[HSE06] β-GeS2 [P21/c], Ge vacancy, site 4e at 0.34 0.5 0.7 (remark: further charges may be stable): trap level E_t − E_v (+2/+1) = 0.98 eV, trap depth E_c − E_t (+2/+1) = 2.49 eV, trap level E_t − E_v (+1/0) = 1.02 eV, trap depth E_c − E_t (+1/0) = 2.45 eV, trap level E_t − E_v (0/−2) = 2.53 eV, trap depth E_c − E_t (0/−2) = 0.94 eV
[DD-RSH-CAM] Cd3S2Se [Fdd2, no. 43], Se vacancy (remark: further charges may be stable): trap level E_t − E_v (+2/0) = 1.62 eV, trap depth E_c − E_t (+2/0) = 0.81 eV
[DD-RSH-CAM] Rb2S4SrTh [P2/m, no. 10], Sr-site La (remark: further charges may be stable): trap level E_t − E_v (+1/0) = 3.72 eV, trap depth E_c − E_t (+1/0) = 0.32 eV
[HSE06] BeLiP [P4/nmm, no. 129], P-site C: trap level E_t − E_v (0/−1) = 0.03 eV, trap depth E_c − E_t (0/−1) = 1.74 eV
[HSE06] LuO2Rb [R-3m, no. 166], O-site Cl (remark: further charges may be stable): trap level E_t − E_v (+1/0) = 4.98 eV, trap depth E_c − E_t (+1/0) = 0.04 eV
[HSE06] Sr3Ga4O9 [P-1], Ga on Sr's site, site 2i at 0.31 0.21 0.46: trap level E_t − E_v (+1/−1) = 3.82 eV, trap depth E_c − E_t (+1/−1) = 0.86 eV
[DD-RSH-CAM] sphalerite (SZn), S-site Si: trap level E_t − E_v (+1/0) = 1.72 eV, trap depth E_c − E_t (+1/0) = 2.36 eV, trap level E_t − E_v (0/−1) = 2.36 eV, trap depth E_c − E_t (0/−1) = 1.73 eV, trap level E_t − E_v (−1/−2) = 3.24 eV, trap depth E_c − E_t (−1/−2) = 0.85 eV
[HSE06] KLaNaNbO5 [P4/nmm, no. 129], La-site Zr (remark: further charges may be stable): trap level E_t − E_v (+1/0) = 4.46 eV, trap depth E_c − E_t (+1/0) = 0.61 eV, trap level E_t − E_v (0/−1) = 4.83 eV, trap depth E_c − E_t (0/−1) = 0.23 eV
[r2SCAN with HSE06 band edges] Mg3Si6P8 [P4332], O on P's site, site 24e at 0.11 0.14 0.38: trap level E_t − E_v (+1/−1) = 1.86 eV, trap depth E_c − E_t (+1/−1) = 0.83 eV
[HSE06] Ag2AsO6V [P-1, no. 2], As-site Mo: trap level E_t − E_v (+1/0) = 1.97 eV, trap depth E_c − E_t (+1/0) = 0.94 eV
[HSE06] zircon-type HfO4Si, P–P defect pair (P_Si–P_Si) (remark: some electrons of P_Si–P_Si(-4) may be the host's own; P_Si–P_Si(-4) may not be converged; some electrons of P_Si–P_Si(-6) may be the host's own; P_Si–P_Si(-6) may not be converged; the host may rearrange around P_Si–P_Si(-6)): trap level E_t − E_v (−4/−6) = 6.81 eV, trap depth E_c − E_t (−4/−6) = 0.43 eV
[r2SCAN with HSE06 band edges] In5RbS8 [C2/m, no. 12], Rb interstitial: trap level E_t − E_v (+1/0) = 2.33 eV, trap depth E_c − E_t (+1/0) = 0.01 eV
[r2SCAN] HfO4Zr [Pc, no. 7], Si–W defect pair (Si_Hf–W_Hf), an ordered alloy (remark: some electrons of Si_Hf–W_Hf(-3) may be the host's own): trap level E_t − E_v (−1/−3) = 4.17 eV
[DD-RSH-CAM] F5GaMg [C2221, no. 20], interstitial H atom: trap level E_t − E_v (+1/−1) = 9.77 eV, trap depth E_c − E_t (+1/−1) = 3.08 eV
[r2SCAN+rVV10 with HSE06 band edges] AsCsSe2 [Pbca, no. 61], Se interstitial (remark: further charges may be stable): trap level E_t − E_v (0/−2) = 1.37 eV, trap depth E_c − E_t (0/−2) = 0.63 eV
[PBE0] β-N4Si3, C–O defect pair (C_N–O_i) (remark: the host may rearrange around C_N–O_i(-3)): trap level E_t − E_v (−1/−3) = 4.52 eV
[HSE06] α-Al2O3 [R-3c, no. 167], Al-site Ga (remark: some electrons of Ga_Al(-2) may be the host's own): trap level E_t − E_v (0/−2) = 7.50 eV, trap depth E_c − E_t (0/−2) = 0.61 eV
[HSE06] AsInSe3 [Cmc21, no. 36], As vacancy: trap level E_t − E_v (+1/−3) = 0.59 eV, trap depth E_c − E_t (+1/−3) = 0.63 eV
[r2SCAN+rVV10 with HSE06 band edges] Cu2Ga2STe3 [C2, no. 5], Ga-site Mg: trap level E_t − E_v (0/−1) = 0.04 eV, trap depth E_c − E_t (0/−1) = 1.44 eV
[HSE06] ZrCuSiAs-type AsLaOZn [P4/nmm, no. 129], As-site Se: trap level E_t − E_v (+1/0) = 1.31 eV, trap depth E_c − E_t (+1/0) = 0.00 eV
[r2SCAN with HSE06 band edges] hexagonal La2O3, La-site Mo: trap level E_t − E_v (−2/−3) = 5.16 eV, trap depth E_c − E_t (−2/−3) = 0.13 eV
[HSE06] DyI3O9 [P21/c, no. 14], Dy-site Ca (remark: 4f levels left out): trap level E_t − E_v (+1/−1) = 0.80 eV, trap depth E_c − E_t (+1/−1) = 4.10 eV
[DD-RSH-CAM] ordered inverse spinel O4SnZn2 [P4122, no. 91], Sn-site Sb: trap level E_t − E_v (+1/0) = 4.78 eV, trap depth E_c − E_t (+1/0) = 0.03 eV
[HSE06] In2SeTe3Zn [P1, no. 1], In-site Sn, site 1a at 0.24 0.76 0.48: trap level E_t − E_v (+1/0) = 1.18 eV, trap depth E_c − E_t (+1/0) = 0.46 eV, trap level E_t − E_v (0/−1) = 1.29 eV, trap depth E_c − E_t (0/−1) = 0.35 eV
[DD-RSH-CAM] tetragonal O4PTb, Tb-site Mg (remark: further charges may be stable; 4f levels left out): trap level E_t − E_v (0/−1) = 2.00 eV, trap depth E_c − E_t (0/−1) = 8.00 eV
[DD-RSH-CAM] ErNaS2 [R-3m, no. 166], Na interstitial (remark: 4f levels left out): trap level E_t − E_v (+1/0) = 3.88 eV, trap depth E_c − E_t (+1/0) = 0.05 eV
[r2SCAN with HSE06 band edges] HgRh2Se4 [Fd-3m, no. 227], Se on the Hg site (remark: further charges may be stable): trap level E_t − E_v (+2/0) = 0.11 eV, trap depth E_c − E_t (+2/0) = 0.84 eV
[HSE06] S3SeZr2 [C2/m, no. 12], interstitial H atom: trap level E_t − E_v (+1/0) = 1.33 eV, trap depth E_c − E_t (+1/0) = 0.01 eV
[DD-RSH-CAM] Ge4SSe3 [P-1, no. 2], S-site F: trap level E_t − E_v (+1/−1) = 1.09 eV, trap depth E_c − E_t (+1/−1) = 0.36 eV
[HSE06] IrSSi [P21/c, no. 14], Si vacancy: trap level E_t − E_v (−2/−3) = 1.74 eV, trap depth E_c − E_t (−2/−3) = 0.07 eV
[r2SCAN with HSE06 band edges] CdCu2GeS2Se2 [Fmm2, no. 42], Ge vacancy: trap level E_t − E_v (+2/+1) = 0.44 eV, trap depth E_c − E_t (+2/+1) = 0.78 eV
[HSE06] BCuO2 [I-42d, no. 122], Cu-site Mg: trap level E_t − E_v (+1/0) = 2.84 eV, trap depth E_c − E_t (+1/0) = 0.07 eV